DFT results

Within HSE06 ΔSCF on r2SCAN geometries, an O atom (neighbours Ga at 1.87 Å (which has 4 O), Zn at 2.09 Å (3 O), In at 2.09 Å (6 O); 3.26 Å from the defect) at an O vacancy (charge 0; the missing O was bonded to 2 Ga and 1 Zn; nearest metals Ga at 2.3 Å, Zn at 2.7 Å, Ga at 3.1 Å, Ga at 3.2 Å and Zn at 3.5 Å) in amorphous InGaZnO4 (remark: not checked against measurements; a learned potential made the glass; includes a lasting rearrangement of the glass) is found to have a core-level O 1s binding-energy shift (relative to its element's mean in the defect-free film) of -0.15 eV.